r2SCAN meta-GGA run on non-crystalline InGaZnO4 formed by cooling at 270 kelvin per picosecond, Zn atom (bonded to 4 O; 3.86 Å from the defect) at an O vacancy holding one H (charge -1; as H on metal; the missing O was bonded to 1 In, 1 Ga and 2 Zn; nearest metals Ga at 1.7 Å, Zn at 1.9 Å, In at 2.1 Å, Zn at 2.2 Å and Zn at 3.4 Å) (remark: not checked against measurements; a learned potential made the glass; metals trap two of the electrons, and in HSE06 such forms are almost never as stable as charge +1; without the cell's charged background, about 0.2 eV higher per unit of positive charge; with the core hole its sign may differ) finished: initial-state Zn 1s binding-energy shift (relative to its element's mean in the defect-free film) = -0.18 eV, initial-state Zn 1s binding-energy shift (relative to the same atom without the defect) = -0.11 eV
ωB97M-V//ωB97X-D3(BJ) run on gaseous Se(NEtMe)2, name: bis(ethylmethylamido)selenium finished: Se 4p share of the extra electron's orbital in the fragmented anion = 74 %, N 2p share of the extra electron's orbital in the fragmented anion = 17 %, root-mean-square radius of the extra electron's orbital in the fragmented anion = 1.9 Å
r2SCAN meta-GGA run on Al2Cu (space group I4/mcm), Mn_{Cu} center, theta-phase crystal structure, 96 atomic sites per supercell (remark: leaves out electrons at density maxima between the atoms) finished: Bader charge of Mn = -1.84 e
r2SCAN meta-GGA run on BN (space group F-43m), Si migration by the interstitial mechanism, path: the lowest for long-range travel, charge 0 (remark: a rival form or path lies close; not checked against measurements) finished: migration barrier at a hydrostatic volume change of -1.5% = 5.890 eV, migration barrier at a hydrostatic volume change of +1.5% = 5.686 eV, migration barrier at -2% biaxial strain in the (001) plane in the most favourable orientation = 6.561 eV, migration barrier at +2% biaxial strain in the (001) plane in the most favourable orientation = 5.794 eV, migration barrier at -1% strain under uniaxial stress along [110] in the most favourable orientation = 5.650 eV, migration barrier at +1% strain under uniaxial stress along [110] in the most favourable orientation = 5.440 eV